Calculated properties

According to HSE06, Ba2ZrPdO6 [Fm-3m] has a shear modulus (Hill average) of 102.7 GPa, a Young's modulus (Hill average) of 256.3 GPa, an elastic constant C11 of 329.6 GPa, an elastic constant C12 of 89.96 GPa, an elastic constant C44 of 92.59 GPa and a Poisson's ratio (Hill average) of 0.248.
According to PBEsol, cubic TiZn6Rh intermetallic [#225] has a shear modulus (Hill average) of 52.23 GPa, a Young's modulus (Hill average) of 137.9 GPa, an elastic constant C11 of 173.7 GPa, an elastic constant C12 of 104.5 GPa, an elastic constant C44 of 68.85 GPa and a Poisson's ratio (Hill average) of 0.320.
According to PET-OMat-S (machine-learned potential), tetragonal Co2Cu2Al intermetallic [#139] has a shear modulus (Hill average) of 54.61 GPa, a Young's modulus (Hill average) of 147.0 GPa, an elastic constant C11 of 194.9 GPa, an elastic constant C12 of 139.1 GPa, an elastic constant C13 of 151.9 GPa and an elastic constant C33 of 160.8 GPa.
At the PET-OMat-S (machine-learned potential) level, tetragonal ordered Sc3Pd2Al0.5In0.5 [#139] shows a shear modulus (Hill average) of 34.58 GPa, a Young's modulus (Hill average) of 92.14 GPa, an elastic constant C11 of 151.2 GPa, an elastic constant C12 of 54.61 GPa, an elastic constant C13 of 80.37 GPa and an elastic constant C33 of 99.51 GPa.
At the PBEsol level, tetragonal MgSr2Al7 intermetallic [#115] shows a shear modulus (Hill average) of 38.66 GPa, a Young's modulus (Hill average) of 93.77 GPa, an elastic constant C11 of 95.28 GPa, an elastic constant C12 of 29.60 GPa, an elastic constant C13 of 30.14 GPa and an elastic constant C33 of 122.2 GPa.
According to PET-OMAD-S (machine-learned potential), orthorhombic hafnium niobium vanadium carbide (HfNbV2C4) [#25] has a shear modulus (Hill average) of 158.2 GPa, a Young's modulus (Hill average) of 396.2 GPa, a Poisson's ratio (Hill average) of 0.253, a longitudinal speed of sound in a polycrystal of 7.466 km/s, a transverse speed of sound in a polycrystal of 4.296 km/s and an elastic Debye temperature of 654.8 K.
At the EAM (force field) level, hexagonal Ti2TaCu6 intermetallic [#191] shows a shear modulus (Hill average) of 46.72 GPa, a Young's modulus (Hill average) of 124.1 GPa, an elastic constant C11 of 203.1 GPa, an elastic constant C12 of 88.10 GPa, an elastic constant C13 of 65.17 GPa and an elastic constant C33 of 237.4 GPa.
At the PET-OMAD-S (machine-learned potential) level, YScAlN3 [P3m1] shows a shear modulus (Hill average) of 117.6 GPa, a Young's modulus (Hill average) of 294.1 GPa, an elastic constant C11 of 362.8 GPa, an elastic constant C12 of 129.8 GPa, an elastic constant C13 of 91.26 GPa and an elastic constant C33 of 417.7 GPa.